{"compound": "MnRb4TeCl4", "space_group": "Cm, no. 8", "method": "r2SCAN+rVV10", "formation energy [eV per atom]": -1.90}
{"compound": "CeCr3Re4O12", "space_group": "Im-3", "method": "r2SCAN+U", "formation energy [eV per atom]": -1.88}
{"compound": "BeB2Se4", "space_group": "I-4, no. 82", "method": "r2SCAN", "formation energy [eV per atom]": -0.36}
{"compound": "spinel Co3S4", "method": "r2SCAN", "formation energy [eV per atom]": -0.54, "observed": "formation enthalpy -359.2 kJ/mol (298 K)"}
{"compound": "WTl3O3F3", "space_group": "P21, no. 4", "method": "r2SCAN+rVV10", "formation energy [eV per atom]": -2.09}
{"compound": "Na2N3F", "space_group": "R-3m, no. 166", "method": "r2SCAN", "formation energy [eV per atom]": -1.05}
{"compound": "LiCaF3 (lithium calcium fluoride)", "space_group": "Cmcm, no. 63", "method": "r2SCAN+rVV10", "formation energy [eV per atom]": -3.82}
{"compound": "CsPdAgAs2", "space_group": "P21/m", "method": "r2SCAN", "formation energy [eV per atom]": -0.27}